DFT results

antiperovskite Mn3InN by r2SCAN → atomic volume 14 A^3/atom
CoRhAs (Pnma, No. 62) by r2SCAN → crystallographic density Dx 10.13 g/cm^3, E_compound − E_competing phases 115 meV/atom, cohesive energy 4.60 eV atom⁻¹, electronic density of states at the Fermi level N(EF) 0.52 per eV per atom
Ta6V7 (R-3m, No. 166) by BEEF-vdW → net magnetic moment μ 0.0 μB/atom
Heusler Pd2ZrIn by r2SCAN → calculated Eg 0.0 eV; vs expt.: band gap = 0 eV (Heusler, a metal, no gap)
Ca3Pt8Hg (R3m, No. 160) by r2SCAN+rVV10 → net magnetic moment μ 0.0 μB/atom
edgarbaileyite (Hg6Si2O7) by a fit to the RPA's screening (on r2SCAN's bands) → range-separation parameter 1.28 Å⁻¹
TiMnGe (P-62m, No. 189) by r2SCAN → largest site-resolved magnetic moment 3.38 μ_B, magnetization 0.66 T, absolute DOS spin polarization at EF 21 %, min(E_non-FM) − EFM 119 meV per magnetic atom
PbZrO4 (P2/c, No. 13) by G₀W₀@r2SCAN → calculated G₀W₀ quasiparticle band gap 3.39 eV